According to GGA-PBEsol, an isolated Mo adatom at the A-type step (square microfacet) of Pt(111) (remark: the same calculation in r2SCAN+rVV10 missed its lab check on metal adatoms; functionals disagree on its spin; one such structure, met by chance) has an adsorption energy from the isolated gas-phase atom, surface-incorporated or rearranged configuration of -7.411 eV.